DFT results

| Crystal | Case | Functional | Remark | Result |
|---|---|---|---|---|
| a-InGaZnO (In:Ga:Zn = 5:1:6) | Zn atom (bonded to 5 O; 3.32 Å from the defect) at interstitial H (charge -1; as H on metal; nearest metals Zn at 1.7 Å, In at 1.9 Å, Zn at 2.2 Å, Zn at 3.3 Å and Zn at 3.3 Å) | LAK on r2SCAN geometries | such values missed their lab check; a learned potential made the glass; usually not the lowest form at this charge | C_Q(⁶⁷Zn) -25.5 MHz |
| amorphous Ga-Zn oxide (Ga:Zn = 5:1) | Zn atom (bonded to 5 O at 1.92 to 2.27 Å), defect-free, quenched sample 7 | HSE06 on r2SCAN geometries | such values missed their lab check; a learned potential made the glass; the sign means little, as η is near 1 | C_Q(⁶⁷Zn) 16.4 MHz |
| amorphous InZnO_x (In/Zn = 1/2) | Zn atom (bonded to 4 O; to 5 O without the defect; 3.81 Å from the defect) at an O vacancy holding one H (charge +1; as H on metal; the missing O was bonded to 3 In and 2 Zn; nearest metals Zn at 1.9 Å, In at 2.1 Å, In at 2.5 Å, In at 2.7 Å and Zn at 2.7 Å) | HSE06 on r2SCAN geometries | such values missed their lab check; a learned potential made the glass | C_Q(⁶⁷Zn) 22.9 MHz |
| a-InGaZnO (In:Ga:Zn = 2:1:3) | Zn atom (neighbours O at 1.88, 1.89 and 1.91 Å; nearest metal Ga at 3.20 Å; 2.55 Å from the defect) at an O vacancy (charge +2; the missing O was bonded to 1 Ga and 3 Zn; nearest metals Zn at 2.3 Å, Zn at 2.4 Å, Zn at 2.6 Å, Ga at 3.0 Å and Zn at 3.4 Å) | r²SCAN | such values missed their lab check; a learned potential made the glass | C_Q(⁶⁷Zn) 50.5 MHz; asymmetry parameter η of the electric field gradient tensor 0.29 |
| a-InGaZnO (In:Ga:Zn = 5:1:3) | Zn atom (bonded to 4 O; 3.96 Å from the defect) at interstitial H (charge -1; as H on metal; nearest metals In at 1.8 Å, In at 1.9 Å, Zn at 2.7 Å, Zn at 3.4 Å and In at 3.4 Å) | r²SCAN | such values missed their lab check; a learned potential made the glass; usually not the lowest form at this charge; includes a lasting rearrangement of the glass | C_Q(⁶⁷Zn) 19.5 MHz; asymmetry parameter η of the electric field gradient tensor 0.55 |
| a-InGaZnO (In:Ga:Zn = 1:1:2) | Zn atom (bonded to 4 O at 1.89 to 2.00 Å), non-defective cell, melt-quench realization 8 | r²SCAN | such values missed their lab check; a learned potential made the glass | C_Q(⁶⁷Zn) -17.9 MHz; asymmetry parameter η of the electric field gradient tensor 0.46 |
| amorphous In-Ga-Zn oxide (In:Ga:Zn = 1:3:6) | Zn atom (bonded to 3 O and 1 H; to 4 O without the defect; 1.58 Å from the defect) at an O vacancy holding one H (charge -1; as H on metal; the missing O was bonded to 4 Zn; nearest metals Zn at 1.6 Å, Zn at 1.8 Å, Zn at 1.8 Å, Zn at 2.3 Å and Zn at 3.1 Å) | r²SCAN | such values missed their lab check; a learned potential made the glass; metals trap two of the electrons, and in HSE06 such forms are almost never as stable as charge +1; the sign means little, as η is near 1 | C_Q(⁶⁷Zn) -9.3 MHz; asymmetry parameter η of the electric field gradient tensor 1 |
| a-InGaZnO (In:Ga:Zn = 1:3:2) | Zn atom (bonded to 4 O at 1.94 to 2.14 Å), non-defective cell, melt-quench realization 8 | HSE06 on r2SCAN geometries | such values missed their lab check; a learned potential made the glass | C_Q(⁶⁷Zn) 25.2 MHz |